First-principles data

tetragonal Zr3Nb3C2N4 in P4mm, under biaxial strain of +3% in the (001) plane by DFT-PBE → lattice constant a 3.294 Å, lattice constant c 13.50 Å, density 7.169 g/cm³, mean distance to the nearest neighbour 2.222 Å, shortest distance from Zr to its first shell of neighbours 2.229 Å, longest distance from Zr to its first shell of neighbours 2.330 Å
Cu2NiTi3S8 in R-3m by DFT-PBE → lattice constant a 6.991 Å, lattice constant c 17.50 Å, density 3.939 g/cm³, mean distance to the nearest neighbour 2.311 Å, shortest distance from Ti to its first shell of neighbours 2.436 Å, longest distance from Ti to its first shell of neighbours 2.450 Å
hexagonal ScInN2 in P-6m2, +1.2% [0001] uniaxial strain by DFT-PBEsol → lattice constant a 3.711 Å, lattice constant c 4.702 Å, density 5.561 g/cm³, mean distance to the nearest neighbour 2.142 Å, shortest distance from In to its first shell of neighbours 2.142 Å, longest distance from In to its first shell of neighbours 2.351 Å
Zr2TiPdSi4 in Pm, +1.5% uniaxial strain along [001] by DFT-r2SCAN → lattice constant a 5.283 Å, lattice constant b 3.711 Å, lattice constant c 6.696 Å, density 5.711 g/cm³, mean distance to the nearest neighbour 2.567 Å, shortest distance from Si to its first shell of neighbours 2.491 Å
MgGa2SiO6 in P-6m2, at 4.5 GPa by DFT-PBE → lattice constant a 3.170 Å, lattice constant c 11.60 Å, density 4.736 g/cm³, mean distance to the nearest neighbour 1.825 Å, shortest distance from Ga to its first shell of neighbours 1.933 Å, longest distance from Ga to its first shell of neighbours 1.933 Å
monoclinic PbCd5S2Se4 in Cm, +0.75% [010] uniaxial strain by DFT-r2SCAN → lattice constant a 18.73 Å, lattice constant b 4.339 Å, lattice constant c 8.778 Å, density 5.445 g/cm³, mean distance to the nearest neighbour 2.622 Å, shortest distance from Cd to its first shell of neighbours 2.528 Å
monoclinic Ga5P2As2Sb in Cm, under biaxial strain of -1% in the (001) plane by DFT-PBEsol → lattice constant a 13.12 Å, lattice constant b 3.962 Å, lattice constant c 9.808 Å, density 5.072 g/cm³, mean distance to the nearest neighbour 2.392 Å, shortest distance from P to its first shell of neighbours 2.338 Å
hexagonal MoVS4 in P-6m2, under biaxial strain of -2.4% in the (0001) plane by PBE+D3(BJ) → lattice constant a 3.069 Å, lattice constant c 11.92 Å, density 4.697 g/cm³, mean distance to the nearest neighbour 2.352 Å, shortest distance from S to its first shell of neighbours 2.322 Å, longest distance from S to its first shell of neighbours 2.382 Å
fct PtFe by DFT-PBEsol → lattice constant a 3.183 Å, lattice constant c 2.701 Å, density 15.23 g/cm³, mean distance to the nearest neighbour 2.625 Å; vs experimental value: a = 2.72, c = 3.72 Å (tetragonal, primitive tetragonal cell, X-ray powder diffraction); PtFe (tetraferroplatinum, tetragonal, P4/mmm): density 15.16 g/cm³
tetragonal Nb4NiP in P4/mcc by DFT-PBE → lattice constant a 6.164 Å, lattice constant c 5.011 Å
monoclinic W3MoTe8 in Pm, under 1 GPa pressure by PBE+D3(BJ) → lattice constant a 6.267 Å, lattice constant b 3.478 Å, lattice constant c 13.27 Å, density 9.577 g/cm³, mean distance to the nearest neighbour 2.736 Å, shortest distance from Te to its first shell of neighbours 2.699 Å
orthorhombic K2BiSbF12 in Cmmm, -1.5% [100] uniaxial strain by DFT-PBEsol → lattice constant a 7.362 Å, lattice constant c 9.950 Å, density 3.753 g/cm³, mean distance to the nearest neighbour 2.040 Å